orthorhombic ZnSiN2 (Pna21), (110) surface, ending in ZnN over Zn, from the bulk band edges by HSE06 → CBM depth below vacuum 2.43 eV